Simulation summary

SiCO4 (No. 20), -2.4% [001] uniaxial strain / PBEsol / electron effective mass m* 0.56 m_0
ThTi2O6 (C2/m) / r2SCAN (remark: doubtful) / electron effective mass m* 1.92 m_0
Li2VNbO6 (No. 83), constrained to the Li2TaNbO6 lattice / PBEsol (remark: doubtful) / electron effective mass m* 0.46 m_0
Tl2PbSnIBr5 (No. 47) / optB86b-vdW / electron effective mass m* 0.13 m_0
ordered Ge1.5Si1.5N4 (No. 174), (0001)-plane biaxial strain: -1% / PBE / electron effective mass m* 0.37 m_0
ordered WS1.75Se0.25 (No. 156) / GFN1-xTB (tight binding) / electron effective mass m* 0.60 m_0
Pb2TiSnO6 (No. 25), (100)-plane biaxial strain: +2% / PBEsol / electron effective mass m* 0.57 m_0
tantalum pentoxide (No. 25), under uniaxial strain of +1% in the [001] direction, other dimensions fixed / vdW-DF-C09 / electron effective mass m* 0.55 m_0
strontium lanthanum gallate (No. 107), (110)-plane biaxial strain: -1.5% / vdW-DF-cx / electron effective mass m* 0.72 m_0
lead(II) oxide, isolated sheet, uniaxial strain of +1.2% in the sheet plane, transverse to the shortest primitive vector / GLLB-SC / electron effective mass m* 0.45 m_0
PbCdS2 (No. 156) / PBEsol / electron effective mass m* 0.41 m_0
YSc4AlN6 (C2) / r2SCAN (remark: doubtful) / electron effective mass m* 0.29 m_0
S3MoO12 (No. 148) / PBE / electron effective mass m* 1.25 m_0
wurtzite gallium nitride, (0001)-plane biaxial strain: +1% / AM05 / electron effective mass m* 0.16 m_0; vs expt.: unstrained GaN (P63mc): electron mass 0.2 m_e
zirconia (No. 29), +0.8% [001] uniaxial strain / r²SCAN+rVV10 (remark: doubtful) / electron effective mass m* 1.30 m_0
Sn5ZnO6 (Pmm2), -2% uniaxial strain along [010] / GLLB-SC / electron effective mass m* 0.43 m_0
ordered PbS0.5Se0.5 (No. 115) / PBEsol (remark: doubtful: the gap is so narrow that the bands may be inverted) / electron effective mass m* 0.44 m_0
ordered Sn0.5Si0.5O2 (No. 5), (010)-plane biaxial strain: -2.4% / PBE / electron effective mass m* 0.63 m_0
montroydite (mercuric oxide) / r2SCAN / electron effective mass m* 1.30 m_0
KGe2Br5 (No. 140) / PBE (remark: doubtful) / electron effective mass m* 0.39 m_0
MgCdZnO3 (No. 156), (11-20)-plane biaxial strain: +2% / PBE+D3(BJ) / electron effective mass m* 0.20 m_0
PbSiCl6 (No. 5), -2.4% [100] uniaxial strain / RPBE+D3 / electron effective mass m* 1.77 m_0
α-cristobalite gallium phosphate, +0.8% [010] uniaxial strain / LDA / electron effective mass m* 0.55 m_0
potassium strontium vanadate (No. 62), +3% (100) biaxial strain, out-of-plane dimension fixed / PBE (remark: doubtful) / electron effective mass m* 5.00 m_0